Calculated properties

| compound | symmetry | case | functional | calculated minimum direct energy gap [eV] |
|---|---|---|---|---|
| InKTe2 | I4/mcm | (100) surface, 17.1-Å-thick slab | HISS+SOC | 2.086 |